formula & space group & case & experiment & functional & remark & result \\
\hline
K4BaP2 & No. 160 & - & - & r²SCAN+rVV10 & - & atomic volume 33.3 Å³/atom \\
Hg3Ge & R-3m & - & - & r²SCAN+rVV10 & - & ρ 11.85 g/cm3; E_compound − E_competing phases 133 meV/atom; E_coh 1.44 eV per atom; density of states at the Fermi level 0.36 per eV per atom \\
CaCuSi & No. 194 & - & - & r2SCAN & - & largest atomic magnetic moment 0.04 μ_B; saturation magnetic polarisation Js 0.04 T; abs(P(EF)) 46 %; energy gain of the FM state over the most stable alternative spin configuration 3 meV per magnetic atom \\
BaPtHgIn2 & No. 107 & - & - & r²SCAN+rVV10 & - & atomic volume 26.1 Å³/atom \\
La2FePdO6 & C2/m & double counting: following, kelvin: 600 & - & PBEsol+DMFT at 600 K, paramagnetic & - & paramagnetic DMFT band gap 0.0 eV; largest PM-state long-lived site magnetic moment along one axis calculated with DMFT 4.3 μ_B; largest equal-time local moment along one axis in DMFT 4.38 μ_B \\
cotunnite-type SnCl2 & - & - & - & r²SCAN+rVV10 & - & E_compound − E_competing phases 6 meV/atom \\
Li2PdPt & P-6m2 & - & - & r²SCAN, for the best-conducting or the mean polarisation & - & energy ħω_pl of the lowest plasma resonance (highest-conductivity or mean polarisation) 9.76 eV \\
Sc2TcIn & No. 123 & - & - & r2SCAN & - & atomic volume 19.6 Å³/atom \\
K2Hf(BO3)2 & No. 166 & - & - & r2SCAN & - & ρ 4.44 g/cm3; E_compound − E_competing phases -40 meV/atom; E_coh 6.28 eV per atom \\
ZnMoO4 & Fd-3m & - & ZnMoO4 (wolframite, P2/c): band gap = 3.22 eV & HSE06 & - & theoretical Eg^dir 5.51 eV \\
wurtzite LiBr & - & - & LiBr (Fm-3m): cohesive energy = 3.25 eV per atom (from formation heats); LiBr (rock salt, Fm-3m): density = 3.47 g/cm³ (295 K, X-ray density) & r²SCAN+rVV10 & - & ρ 2.95 g/cm3; E_compound − E_competing phases 13 meV/atom; E_coh 3.27 eV per atom \\
NaICl4 & No. 12 & - & - & r2SCAN & - & magnetic moment per atom 0.00 μ_B/atom \\
cubic CsSrCl3 & Pm-3m & - & - & r2SCAN & - & electronic contribution to the dielectric constant 2.48 \\
Y5Pt4 & No. 92 & - & - & r2SCAN & - & charge-current spin polarization Pj (majority spin positive) 0.0 %; ωp,min over all directions 1.42 eV; max. eigenvalue of the ωp tensor 1.72 eV; resistivity scaling figure of merit ρ0 × λ 35.3 10⁻¹⁶ Ω m²; resistivity × electron MFP, best axis 31.9 10⁻¹⁶ Ω m²; resistivity scaling figure of merit ρ0 × λ (worst axis) 44.6 10⁻¹⁶ Ω m² \\
RbNa3HF3 & No. 221 & - & - & HSE06 & - & theoretical Eg^dir 6.21 eV \\
Ac5CoSe4 & No. 166 & - & - & PBEsol & - & ρ 8.42 g/cm3; density of states at the Fermi level 0.45 per eV per atom \\
NaCuO2 & No. 12 & - & - & r²SCAN, of the electrons alone, at long wavelengths & - & n 2.254; optical anisotropy Δn 1.217 \\
AgBiTi2O6 & No. 146 & - & - & at 0 K, r²SCAN & - & max. clamped EO coefficient rij 26.14 pm/V; n³r^S in the optimum orientation 443.7 pm/V; maximum ratio of clamped n³r to the dielectric constant in the field direction 11.75 pm/V \\
Lu4C3 & No. 220 & temperature: 600, bands: hse06, carriers: electrons, doping: 19 & - & strained cells' levels (r²SCAN, without spin-orbit coupling) & - & electron deformation potential 3.2 eV \\
LiMgIrAl & No. 166 & - & - & r2SCAN & - & magnetic moment per atom 0.00 μ_B/atom \\
RbNb3Sn2Bi2 & R-3m & - & - & r2SCAN & - & atomic volume 27.9 Å³/atom \\
LiB3 & No. 119 & - & - & r2SCAN & - & ΔHf -0.13 eV per atom \\
CuSe2 & No. 58 & - & - & PBEsol & - & maximum-to-minimum directional resistivity ratio 1.24; phonon-limited electrical resistivity at 300 K in the lowest-resistivity direction 23.38 μΩ-cm; resistivity of a square wire of width 8 nm at 300 K 35.3 μΩ-cm \\
Ba2SrBr6 & I4/mmm & - & - & TASK & - & theoretical TASK lowest direct band gap minus fundamental band gap 0.00 eV \\
Al2S3 & No. 167 & - & - & r2SCAN & - & atomic volume 17.2 Å³/atom \\
AlSiAs & No. 62 & - & - & HSE06+D3 & - & ΔHf -0.24 eV per atom \\
KSrSb & P4/nmm & - & - & r2SCAN & without LO-TO splitting & highest Γ-point phonon frequency 151 1/cm \\
CsKSn2As2 & Pm & - & - & r2SCAN & - & magnetic moment per atom 0.00 μ_B/atom \\
CsMgH3 & No. 194 & - & - & r2SCAN & - & ρ 2.90 g/cm3; E_compound − E_competing phases 0 meV/atom; E_coh 2.21 eV per atom \\
Sr2LaN2 & P-3m1 & - & - & optB86b-vdW & - & magnetic moment per atom 0.00 μ_B/atom \\
LiZnGa & No. 187 & - & - & r2SCAN & - & photon-energy span of the hyperbolic band 0.00 eV; C*ab 4; L* 83; redness (a*) 1; colour coordinate b* -4; minimum plasma frequency over polarization directions 6.34 eV \\
S2I2 & Aea2 & - & - & r2SCAN & - & ΔHf 0.10 eV per atom \\